DFT results

Task: estimate the rev-vdW-DF2 result for CO on the γ-TiAl(110) surface terminated by Al (remark: this method missed its lab check).
Answer: adsorption energy (negative values indicate binding) -1.60 eV and formation energy E_f with respect to gaseous CH4, H2O and H2 1.15 eV

Q: What does rev-vdW-DF2 give for O3 adsorbed on Pt(111) (remark: this method missed its lab check)?
A: The adsorption energy (negative values indicate binding) is -1.86 eV and the ΔE_f [H2O(g)/H2(g) reference] is 6.73 eV.

Task: estimate the optB88-vdW//rev-vdW-DF2 result for fluorine adatom on carbon-precovered molybdenum (110) (8.9 × 10¹⁴ C atoms/cm²) (1.12 nm² cell) (remark: the same calculation in rev-vdW-DF2 missed its lab check on clean surfaces; the surface itself rearranges; the layer rearranges into a lower form than its reference; the layer has a lower arrangement that the search missed; may include a further rebuilding of the surface).
Answer: adsorption energy (negative values indicate binding) -5.85 eV and ΔΔE_ads vs. clean surface (positive = weaker binding) -0.68 eV

Q: What does RPBE//rev-vdW-DF2 give for CO2 on Si-terminated TaSi2(10-12) (remark: the same calculation in rev-vdW-DF2 missed its lab check; the surface itself rearranges; some starts fell apart, so it may be short-lived)?
A: The adsorption energy (negative values indicate binding) is 0.28 eV and the formation energy E_f with respect to gaseous H2O, CH4 and H2 is 2.29 eV.